DFT results

CdSnGeZnO4 [Pm] | rSCAN (remark: doubtful: it includes the strain energy of another functional's geometry) | mixing energy relative to CdSn2ZnO4 and CdGe2ZnO4 in the Pm structure: 31.23 meV atom⁻¹